GdLi₂Nb₂₀O₃₂Sc (space group #1)
functional: HSE
calculated band gap: 1.0 eV